Computed values

With MACE-MPA-0 (machine-learned potential), we obtain for MnFePt₆ [P4/mmm] (remark: without LO-TO splitting) a top optical phonon of 210 cm-1.